Computed values

compound & space group & system & method & result \\
\hline
Pb2SiAs & R-3m & - & optB86b-vdW & mean atomic volume 27.6 A^3/atom \\
Mg4NiSb & Cmce & - & DFT-r2SCAN & degree of current spin polarization (negative when minority-spin dominated) 0.00 %; ħω_p (minimum over directions) 2.45 eV; ħω_p (largest principal component) 4.80 eV; resistivity–mean free path product 17.5 10⁻¹⁶ Ω m²; ρ0λ along the optimal transport axis 13.3 10⁻¹⁶ Ω m²; resistivity–mean free path product along the least favorable axis 47.4 10⁻¹⁶ Ω m² \\
AgS & F-43m & (210) surface & DFT-r2SCAN & E_surf 0.13 J/m2 \\
Ca2YN2 & P-3m1 & - & DFT-r2SCAN & net magnetization 0.00 μ_B/atom \\